First-principles data

Compound & Symmetry & System & Functional & Remark & Result \\
\hline
Ge2STe & Cm & (010) surface, 8.1 Å film & WC & - & electron affinity 3.9 eV \\
Ge1 O8 Si1 Sn2 & Cmm2 & (100) surface plane, 9.6-Å-thick slab & RPBE & - & ionization potential 6.8 eV \\
K1 O24 P6 Rb1 Sn8 & R3 & - & PBE & - & energy of formation -2.0 eV per atom \\
ordered SnS0.5Se1.5 & - & nanosheet & PBEsol & - & theoretical band gap 0.8 eV \\
Al4 Cu1 Ti1 & Amm2 & (010) surface plane, 3.9-Å-thick slab & PBE & - & surface energy 1.5 J/m² \\
Al1 Mn2 Sb1 & - & film with its surfaces parallel to the (100) planes, ≈10-Å-thick layer with the outermost Sb substituted by Pb, indices in the ordered crystal's lattice basis & PBE & - & net moment 1.4 μB per atom \\
O2 S1 Zn3 & Cmc21 & (110) surface plane, 5.2-Å-thick slab & PBE & - & mean distance to the nearest neighbour 1.993 Å; distance between the film's outermost nuclei 4.420 Å; shortest distance between two atoms 1.907 Å \\
Ag1 Al1 Cu1 & R3m & (11-20) surface plane, 4.3-Å-thick slab & PBE & - & work function 4.4 eV \\
rock-salt HfN & Fm-3m & neutral N vacancy, 32-atom cell, N-rich & TPSS & doubtful: it includes the strain energy of another functional's geometry & defect formation energy 3.3 eV \\
Al1 Ga3 In2 N6 & P31m & (10-10) surface plane, 14.8-Å-thick slab & RPBE & - & electron affinity 3.9 eV \\
YNbO4 & P2/c & Ca substituting for Y, 1 in 4 & PBEsol & - & substitution energy 4.1 eV \\
Cu1 Mn1 & R-3m & (11-20) surface plane, 9.0-Å-thick slab & PBEsol & not the ground state; doubtful: it includes the strain energy of another functional's geometry & surface energy 2.1 J/m² \\